Relaxed structures from a DFT study of Se on Si's site next to interstitial H in Si (Fd-3m)

They can include metastable forms and reference structures, such as a clean host or a free molecule. Learned potentials proposed many of the starting structures, and made any amorphous part.

A periodic cell (HSeSi255, net moment 1 μB), relaxed in r2SCAN:
257
Lattice="-10.8885 10.8885 10.8885 10.8885 -10.8885 10.8885 10.8885 10.8885 -10.8885" pbc="T T T"
Si 9.526 9.529 -9.528
Si 10.888 8.166 -8.168
Si 8.166 10.889 -8.166
Si 9.53 6.808 -6.805
Si 6.805 9.528 -6.805
Si 12.246 9.525 -6.807
Si 5.445 5.449 -5.446
Si 10.889 5.444 -5.445
Si 8.166 8.167 -5.445
Si 5.444 10.889 -5.444
Si 4.087 4.087 -4.087
Si 9.529 4.084 -4.084
Si 14.968 4.086 -4.083
Si 6.805 6.807 -4.084
Si 12.249 6.805 -4.086
Si 9.527 9.527 -4.086
Si 6.807 12.246 -4.083
Si 4.086 14.966 -4.077
Si 16.328 2.728 -2.721
Si 8.164 5.443 -2.724
Si 13.607 5.445 -2.724
Si 5.44 8.166 -2.725
Si 10.885 8.164 -2.729
Si 2.722 10.888 -2.722
Si 8.167 10.885 -2.724
Si 5.449 13.606 -2.721
Si 2.726 16.298 -2.687
Si 4.084 1.362 -1.36
Si 14.97 1.362 -1.36
Si 20.409 1.364 -1.356
Si 1.359 4.088 -1.356
Si 6.803 4.081 -1.364
Si 12.248 4.078 -1.366
Si 4.079 6.805 -1.363
Si 9.526 6.805 -1.364
Si 1.361 9.527 -1.361
Si 6.8 9.526 -1.366
Si 12.248 9.526 -1.373
Si 4.084 12.248 -1.36
Si 4.086 17.688 -1.356
Si 1.358 20.413 -1.355
Si 1.36 14.95 -1.339
Si -0.002 0.003 0.001
Si 5.444 -0.001 0
Si 10.888 0 0
Si 16.319 0.002 0.014
Si 2.72 2.722 0
Si 8.165 2.718 -0.005
Si 13.609 2.723 0
Si -0.001 5.448 0.004
Si 5.439 5.443 -0.005
Si 10.885 5.436 -0.008
Si 2.722 8.166 0
Si 8.158 8.163 -0.008
Si 13.601 8.164 -0.011
Si 0.002 10.889 0
Si 5.444 10.887 0
Si 10.885 10.88 -0.011
Si 2.724 13.597 0.014
Si 0.001 16.333 0
Si 12.257 6.791 1.346
Si 9.512 9.535 1.346
Si 4.083 -1.362 1.362
Si 9.529 -1.36 1.362
Si 14.963 -1.359 1.37
Si 1.36 1.362 1.362
Si 6.804 1.359 1.36
Si 12.248 1.361 1.361
Si 17.692 1.362 1.363
Si -1.362 4.086 1.365
Si 4.081 4.082 1.36
Si 9.521 4.078 1.358
Si 14.972 4.082 1.36
Si 1.361 6.807 1.362
Si 6.799 6.799 1.358
Si -1.357 9.527 1.36
Si 4.082 9.527 1.361
Si 1.362 12.241 1.37
Si 6.804 12.25 1.36
Si -1.358 14.974 1.362
Si 4.084 14.971 1.363
Si 1.362 17.693 1.361
Si 5.444 -2.722 2.722
Si 10.889 -2.72 2.724
Si 16.332 -2.72 2.722
Si 2.717 -0.005 2.72
Si 8.166 0 2.722
Si 13.605 0.002 2.727
Si -0.001 2.723 2.722
Si 5.43 2.708 2.72
Si 10.886 2.721 2.719
Si 16.333 2.723 2.724
Si -2.721 5.445 2.726
Si 2.722 5.444 2.722
Si 8.131 5.409 2.718
Si 13.609 5.437 2.723
Si 10.831 8.11 2.652
Si 0.001 8.167 2.724
Si 5.443 8.165 2.719
Si -2.715 10.89 2.721
Si 2.724 10.884 2.727
Si 8.159 10.888 2.723
Si 0.002 13.611 2.722
Si 5.444 13.611 2.724
Si -2.717 16.338 2.721
Si 2.722 16.333 2.722
Si 4.081 -4.081 4.083
Si 9.527 -4.08 4.084
Si 14.972 -4.079 4.084
Si 6.805 -1.361 4.083
Si 12.246 -1.36 4.086
Si -1.36 1.36 4.083
Si 4.074 1.353 4.082
Si 9.526 1.361 4.082
Si 14.972 1.361 4.084
Si -4.079 4.078 4.085
Si 1.36 4.083 4.083
Si 6.783 4.061 4.084
Si 12.246 4.077 4.086
Si -1.359 6.805 4.084
Si 4.083 6.805 4.082
Si 9.491 6.769 4.057
Si -4.072 9.526 4.084
Si 1.362 9.525 4.086
Si 6.799 9.525 4.086
Si -1.357 12.25 4.084
Si 4.082 12.25 4.084
Si -4.073 14.982 4.089
Si 1.361 14.972 4.083
Si 11.824 9.103 4.508
Si 5.44 -5.441 5.445
Si 10.885 -5.438 5.447
Si 2.72 -2.721 5.443
Si 8.166 -2.721 5.444
Si 13.609 -2.72 5.444
Si 0 -0.001 5.443
Si 5.444 0.001 5.442
Si 10.888 0.002 5.444
Si -2.719 2.718 5.445
Si 2.722 2.722 5.442
Si 8.166 2.722 5.443
Si 13.613 2.721 5.446
Si -5.437 5.436 5.448
Si 0.001 5.444 5.444
Si 5.444 5.444 5.443
Si 10.893 5.447 5.44
Si -2.716 8.164 5.447
Si 2.724 8.166 5.444
Si 8.169 8.171 5.44
H 10.947 8.226 5.385
Si -5.434 10.88 5.447
Si 0.001 10.887 5.444
Si 5.443 10.892 5.446
Si -2.718 13.612 5.443
Si 2.722 13.611 5.444
Si 9.526 -6.803 6.806
Si 6.805 -4.082 6.804
Si 12.249 -4.08 6.806
Si 4.084 -1.362 6.801
Si 9.53 -1.361 6.803
Si 14.97 -1.36 6.804
Si 1.36 1.362 6.801
Si 6.807 1.361 6.802
Si 12.25 1.361 6.806
Si -1.361 4.084 6.804
Si 4.082 4.085 6.802
Si 9.532 4.085 6.8
Si -4.081 6.805 6.806
Si 1.36 6.808 6.803
Si 6.807 6.81 6.801
Si 12.276 6.769 6.842
Si -6.791 9.535 6.82
Si -1.359 9.527 6.806
Si 4.083 9.529 6.806
Si 9.491 9.554 6.842
Si 1.361 12.248 6.804
Si -4.079 12.254 6.802
Si 6.799 12.252 6.812
Si 10.885 -8.158 8.175
Si 8.164 -5.442 8.168
Si 13.607 -5.442 8.165
Si 5.445 -2.72 8.162
Si 10.889 -2.721 8.167
Si 2.723 0.001 8.159
Si 8.171 0.001 8.161
Si 0.001 2.723 8.162
Si 5.45 2.728 8.159
Si 10.889 2.722 8.166
Si -2.72 5.443 8.168
Si 2.723 5.45 8.161
Si 8.171 5.45 8.161
Si -5.437 8.163 8.175
Si 0.001 8.167 8.167
Si 5.444 8.167 8.166
Si 10.893 8.171 8.164
Si -8.168 10.888 8.174
Si -2.721 10.885 8.165
Si 2.722 10.889 8.167
Si 8.131 10.893 8.201
Si -5.446 13.609 8.162
Si -0.001 13.607 8.163
Si 6.803 -6.803 9.529
Si 4.087 -4.08 9.523
Si 9.529 -4.082 9.527
Si 6.815 -1.367 9.517
Si -1.358 1.366 9.523
Si 4.088 1.366 9.515
Si 9.53 1.361 9.526
Si -4.081 4.081 9.529
Si 1.355 4.094 9.517
Si 6.809 4.088 9.523
Si -1.361 6.807 9.527
Si 4.082 6.809 9.526
Si 9.532 6.81 9.525
Si -4.079 9.526 9.533
Si 1.36 9.528 9.528
Si 6.783 9.527 9.549
Si -1.362 12.246 9.525
Si 8.165 -8.161 10.893
Si 5.442 -5.439 10.89
Si 8.171 -2.72 10.888
Si 5.471 0.02 10.861
Si -2.718 2.72 10.89
Si 2.741 2.75 10.861
Si 8.173 2.728 10.882
Si -5.439 5.443 10.893
Si 0.001 5.449 10.888
Si 5.45 5.451 10.882
Si -8.164 8.165 10.89
Si -2.719 8.166 10.892
Si 2.722 8.169 10.889
Si 8.166 8.167 10.889
Si 6.809 -4.08 12.245
Si 4.166 -1.415 12.166
Si 1.306 1.445 12.166
Si 6.817 1.366 12.244
Si -1.358 4.087 12.245
Si 4.088 4.095 12.244
Si 1.36 6.81 12.249
Si -4.081 6.805 12.253
Si 6.807 6.809 12.25
Si 5.455 -2.725 13.619
Se 2.77 0.048 13.563
Si -0.003 2.733 13.619
Si 5.471 2.75 13.591
Si -2.721 5.446 13.614
Si 2.723 5.451 13.609
Si 4.098 -4.098 14.964
Si -1.376 1.376 14.964
Si 4.166 1.445 15.026
Si -4.089 4.088 14.973
Si 1.359 4.095 14.973
Si -2.731 2.73 16.336
Si 2.713 2.733 16.335
Si 2.792 -2.779 16.389
Si -0.057 0.071 16.389
Si 1.368 1.376 17.709
